First-principles data

compound & system & theory & remark & ΔE for filling V_O with ½N2 (q = 0 → -1, E_F = E_CBM, negative if favorable) [eV] & ΔE for filling V_O with ½N2 (q = +2 → -1, E_F = E_CBM, negative if favorable) [eV] \\
\hline
N occupying the oxygen site in underdense a-InGaZnO4 (ρ = 5.24 g cm⁻³) & site: O, original bonds: O–Ga 1.81 Å, O–Ga 1.86 Å, O–Zn 2.00 Å & DD-PBE0 & a learned potential made the glass; not checked against measurements, and a related check on crystals missed; one site in one model & 0.46 & -1.72 \\